Computed values

formula & case & functional & remark & shortest Al-Cu distance [Å] & Bader charge of the Al solute [e] & expansion normal to the boundary, relative to the clean one [Å] \\
\hline
Al at the Σ3(111)[1$\bar{1}$0] coherent twin boundary in fcc Cu & solute in place of Cu, solute density per area 1.51 nm⁻² & DFT (r2SCAN) & the solute's site lies off the boundary plane & 2.54 & 1.75 & 0.02 \\